{"compound": "the reaction NH2NH* → NH2* + NH* on Ru(0001)", "method": "harmonic transition-state theory on RPBE//rev-vdW-DF2", "log10(k_1/s⁻¹), forward step, T = 200 °C": 8.4, "log10(k_1/s⁻¹), forward step, T = 300 °C": 9.3, "log10(k_1/s⁻¹), forward step, T = 400 °C": 10.0, "log10(k_rev/s⁻¹) at 300 °C, per site at unit coverages": -5.1}
{"compound": "I atom transfer from adsorbed MoOI to the Si-terminated Mo3Si(110) surface, leaving MoO*", "method": "harmonic transition-state theory on rev-vdW-DF2", "remark": "this method missed its lab check on barriers", "log10(k_1/s⁻¹), forward step, T = 200 °C": 6.1, "log10(k_1/s⁻¹), forward step, T = 300 °C": 7.2, "log10(k_1/s⁻¹), forward step, T = 400 °C": 8.0, "log10(k_rev/s⁻¹) at 300 °C, per site at unit coverages": 12.2}